{"formula": "low-density a-InGaZnO₄ (ρ = 4.75 g/cm³)", "case": "O atom (bonded to 3 In at 2.11 to 2.26 Å), quenched sample no. 1, free of defects", "xc": "HSE06 on r2SCAN geometries", "remark": "such values missed their lab check; a learned potential made the glass", "¹⁷O quadrupolar coupling constant C_Q [MHz]": 3.82}
{"formula": "amorphous SiO2 with 4.1 OH per nm²", "case": "reaction O-H* + (O)2WF4* → (O)3WF3* + HF (later ligand exchange; following O-H* + WF6 → O-WF5* + HF and then O-H* + O-WF5* → (O)2WF4* + HF; the grafted W is bonded to two O of the surface), 1.45 nm² cell", "xc": "transition-state theory on rev-vdW-DF2//r2SCAN+rVV10", "remark": "r2SCAN+rVV10 missed its lab check on barriers; a higher saddle may lie on the way; may be largely strain; one patch of a glass that a learned potential made", "common logarithm of the reaction rate constant over the barrier (s⁻¹) at T = 100 °C": -15.3, "common logarithm of the reaction rate constant over the barrier (s⁻¹) at T = 200 °C": -9.5, "common logarithm of the reaction rate constant over the barrier (s⁻¹) at T = 300 °C": -5.8, "common logarithm of the reaction rate constant over the barrier (s⁻¹) at T = 400 °C": -3.2}